Task: estimate the r2SCAN meta-GGA result for an O atom (bonded to 3 Ga; to 1 In and 2 Ga without the defect; 3.19 Å from the defect) at interstitial H (charge -1; as a hydroxyl; nearest metals Zn at 2.4 Å, In at 2.6 Å, In at 2.6 Å, Zn at 2.8 Å and In at 3.2 Å) in amorphous InGaZnO4 (remark: such values missed their lab check; a learned potential made the glass; it may ionize in a larger cell; metals trap two of the electrons, and in HSE06 such forms are almost never as stable as charge +1; includes a lasting rearrangement of the glass).
Answer: ¹⁷O quadrupolar coupling constant C_Q 5.34 MHz and EFG asymmetry parameter η 0.60

Q: What does B2GP-PLYP-D3(BJ)//ωB97X-D3(BJ) give for the gas-phase dissociative electron attachment e⁻ + Ti(iPr)(OMe)3 → Ti(OMe)3⁻ + iPr (remark: not checked against measurements)?
A: The thermodynamic threshold (T = 0 K) is 2.25 eV.

Task: estimate the rev-vdW-DF2//r2SCAN+rVV10 result for the reaction N-[C4H8O]* + HfCp2Me2 → N-Hf(C5H5)2Me* + [C4H8O]Me* (HfCp2Me2 = bis(cyclopentadienyl)dimethylhafnium) at a full inhibitor layer of butanal (bound by butanal → C4H8O*; 0.9 per nm²) on amorphous Si$_3$N$_4$ with surface densities of 4.3 NH$_2$ and 4.3 NH per nm² (1.16 nm² supercell) (remark: not checked against measurements; a structure isn't fully relaxed; from a constrained structure, not a true saddle; its edge-sharing tetrahedra may be unusually reactive; one patch of a glass that a learned potential made; the slab has a lower form).
Answer: transition-state energy relative to the separated reactants 3.66 eV and energy barrier with respect to the adsorbed state 4.43 eV

Task: estimate the transition-state theory on optB88-vdW//r2SCAN+rVV10 result for the reaction Hf(NMe2)4 → HfC8H24N4(H)* (in which the surface's O-H bond parts, with what it took from the surface in brackets; Hf(NMe2)4 = tetrakis(dimethylamido)hafnium) at a full inhibitor layer of hexamethyldisilazane (bound by SiMe3(NHSiMe3) + H* → SiC3H9* + SiC3H11N; 2.5 per nm²), less one molecule per cell, on amorphous HfO$_2$ surface bearing 6.7 OH groups per nm² (at a gas pressure of 10 Pa, in a 1.19 nm² simulation cell) (remark: not checked against measurements; one patch of a glass that a learned potential made; with estimated vibrations).
Answer: log k (base 10, k in s⁻¹) for the surface reaction from the adsorbed state at 250 °C 8.0

Task: estimate the r2SCAN with semicore states result for a Zn atom (bonded to 4 O at 1.92 to 1.98 Å) in amorphous In-Zn oxide (In:Zn = 1:5) (defect-free, quenched sample 1) (remark: such values missed their lab check; a learned potential made the glass).
Answer: C_Q (e²qQ/h) of ⁶⁷Zn 18.2 MHz

Task: estimate the DFT (PBEsol) result for N at the coincidence interface of Ru(0001) with Ti-terminated TiN(111) (one solute atom per 1.01 nm², matched at 16:13 surface cells, rotated by 13.9°, TiN strained by 0.3% and 0.3%) (remark: the same calculation in r2SCAN missed its lab check; an idealized interface, with no sites tried inside the TiN; the conductor would break within itself first).
Answer: ΔW$_{sep}$ per solute atom (Rice-Wang), solute on the TiN fracture surface, negative for embrittlement -1.30 eV

Q: What does r2SCAN meta-GGA give for an O vacancy holding one H (charge 0; as H on metal; the missing O was bonded to 2 Ga and 2 Zn; nearest metals Zn at 1.8 Å, Ga at 1.9 Å, Zn at 2.2 Å, Ga at 2.3 Å and Ga at 3.2 Å) in amorphous GaZnO_x (Ga/Zn = 5/1) (remark: not checked against measurements; a learned potential made the glass; this form is never the stable one in HSE06)?
A: The square root of the second central moment of the full EPR spectrum due to In, Ga and H hyperfine interactions is 65.7 mT, the root-mean-square width of the entire electron spin resonance spectrum arising from indium, gallium and hydrogen hyperfine interactions (neglecting the nucleus that broadens it most) is 16.8 mT and the spin participation number divided by the number of atoms in the cell (N ≈ 170) is 0.042.

Q: What does r2SCAN meta-GGA give for an In atom (bonded to 6 O; 3.51 Å from the defect) at interstitial H (charge -1; as H on metal; nearest metals Zn at 1.7 Å, In at 1.7 Å, Zn at 2.5 Å, In at 3.1 Å and In at 3.3 Å) in amorphous InGaZnO_x (In/Ga/Zn molar ratio 5/1/3) (remark: not checked against measurements; a learned potential made the glass; usually not the lowest form at this charge; without the cell's charged background, about 0.2 eV higher per unit of positive charge; with the core hole its sign may differ)?
A: The initial-state In 1s core-level shift (CLS) from the mean In binding energy in the defect-free film is -0.42 eV and the initial-state indium 1s core-electron binding energy minus that of the same atom without the defect is -0.39 eV.

Q: What does r2SCAN meta-GGA give for the (v$_{\mathrm{Ir}}$–Sn$_{\mathrm{Ir}}$) defect complex in face-centered cubic Ir (most stable configuration on the diffusion path) (remark: the same calculation in PBEsol missed its lab check)?
A: The minimum principal component of the elastic dipole tensor (positive = expansive) is -4.1 eV, the middle principal value of the elastic dipole tensor P$_{ij}$ (positive = expands the crystal) is 0.1 eV and the elastic dipole tensor, max. principal value (> 0 for expansion) is 0.9 eV.

Q: What does HSE06 ΔSCF on r2SCAN+rVV10 geometries give for a C atom (bonded to 3 H and C; one of 2 alike) of intact adsorbed acetylacetone (enol) on clean ($\bar{1}$11)-oriented monoclinic ZrO$_2$ surface (0.75 nm⁻² coverage) (remark: its lab check passed, but had no case like this; at best metastable, as a reacted form is lower)?
A: The C 1s core ionization energy (relative to the vacuum level of the surface with no adsorbate, calibrated using one experimental peak) is 289.85 eV.

Q: What does PBE0-D3(BJ)/SMD//B3LYP-D4 with no outer waters give for the aqueous conversion of [SiO2F2]²⁻ (tetrahedral, singlet) to [SiF2(OH)4]²⁻ (octahedral, singlet) (balanced by liquid water) (remark: not checked against measurements)?
A: The standard Gibbs energy change at 25 °C is 13.9 kJ/mol.

Q: What does r2SCAN+rVV10 give for a single Mo adatom on Ta(110) with Pb in a quarter of its top layer (remark: the adatom is metastable, as it's lower once it enters or rearranges the surface; the added element's arrangement is assumed)?
A: The nearest-neighbor Ta distance at the lowest-energy site is 2.51 Å, the height h at the preferred adsorption site, above the top atom of the clean surface is 1.11 Å, the Bader charge q in the most favorable site is -0.39 e and the adatom local spin magnetic moment, magnitude, by Hirshfeld analysis at the energetically most favourable site is 0.00 Bohr magnetons.